Simulation summary

| Crystal | Symmetry | Case | Method | Remark | Result |
|---|---|---|---|---|---|
| an O vacancy near the interface of amorphous SiO2 on amorphous InGaZnO4 | - | 0.8 Å into the amorphous InGaZnO4 from interface 1, total charge +2, reaction: among the atoms of H in the O vacancy + H on a nearby anion, a step that breaks In-O, Zn-O, Zn-O, O-H and Si-H and forms Ga-O, In-O, Zn-O, O-H and Si-H | HISS | one path at one site in one model; a more direct path may be much lower; an end point may not be fully relaxed; may include a change elsewhere in the stack; more than one step, with one saddle converged; the path dips below its start; the reactants have a lower arrangement; not checked against measurements | forward reaction barrier 0.32 eV |
| gas-phase EI fragmentation CHFClBr + e⁻ → [CFClBr]⁺ + H + 2e⁻ | - | - | B2GP-PLYP-D3(BJ)//ωB97X-D3(BJ) | this method's mean absolute error is over its lab check's limit | Eth (thermochemical, 0 K) 12.09 eV |
| wurtzite AlN | - | N-on-Al antisite (N_{Al}), net magnetization 0 μB (q = +2), 1 μB (q = +1) | DFT-r2SCAN | this method missed its lab check | charge-state transition level (2+/1+) referenced to the VBM 0.61 eV; charge-state transition level (2+/1+) under the CBM 4.30 eV |
| CoSi₂ | - | A step (close-packed, with a square microfacet) on the (111) surface, fluorite phase, stoichiometric monolayer step from vicinal (113), unreconstructed 5.4 Å terraces topped by an intact Si-Co-Si triple layer, edge termination ranked second in stability by PBEsol at the middle of the chemical potential range, its most undercoordinated atom Si with 5 neighbors | LDA on rescaled PBEsol geometries | such dipoles came out smaller than the few measured ones | step-induced dipole moment μ per edge repeat (μ > 0 lowers the work function) 0.079 D |
| hydroxylated (1̄11) surface of monoclinic HfO₂ with 2.3 terminal and 2.3 bridging OH groups per nm² | - | Hf atom (in C3H8HfN; bonded to N, and to 3 O of the surface) of the adsorbed product of the step O-H* + (O)2Hf(NEtMe)2* → (O)3Hf(NEtMe)* + HNEtMe (earlier: Hf(NEtMe)4 binds at O-H and loses NEtMe as HNEtMe, then the grafted group loses NEtMe as HNEtMe to another O-H), surface concentration Γ = 0.76 nm⁻² | r²SCAN ΔSCF on r²SCAN+rVV10 geometries | its lab check passed, but had no case like this; the product may have lower forms; less sure for a transition metal in a compound | Hf 4f7/2 BE shift from the substrate signal -0.46 eV; initial-state Hf 4f7/2 chemical shift referenced to the substrate signal -0.67 eV; Hf 4f7/2 final-state shift vs. the substrate line 0.21 eV |
| IrO₂ | P4₂/mnm, #136 | Al at the O position (Al_{O}) | optB86b-vdW on r²SCAN geometries | not checked against measurements | heat of solution of aluminum (references: bulk Al, O₂) 2.35 eV |
| α-quartz SiO2 | P3221 | F on O's site next to F on O's site, charge +1, spin 1/2, about C1 symmetry, nucleus: F with 1 Si at 1.59 Å, part of the defect, 2.68 Å from the atom with the most spin | r²SCAN on HSE06 geometries | this charge is never the stable one; in a test radical the isotropic part was over 25% off the all-electron value | isotropic ¹⁹F hyperfine coupling constant 518 MHz; anisotropic ¹⁹F hyperfine constant b (A∥ = a + 2b) 177 MHz |
| gaseous ZrCpH3 | - | name: (cyclopentadienyl)trihydridozirconium | ωB97M-V//ωB97X-D3(BJ) | - | C 2p contribution to the orbital from which the electron is removed in vertical ionisation 84 %; Zr 4d contribution to the orbital from which the electron is removed in vertical ionisation 12 %; RMS radius of the orbital vacated by vertical ionization 1.7 Å |